Computed values

[r²SCAN on r²SCAN+rVV10 geometries] HfO2 (amorphous, 6.7 surface OH per nm²), surface Hf atom (bonded to 6 O, and to N of the adsorbate; 2.9 Å below the adsorbate-free surface's top heavy atom) beside intact adsorbed Mo(NMe2)4, coverage 0.84 per nm² (remark: one small patch, and a learned potential made the glass; a lower magnetic state wasn't used; at best metastable, as a reacted form is lower): Bader effective charge of hafnium in the ground state = 2.66 e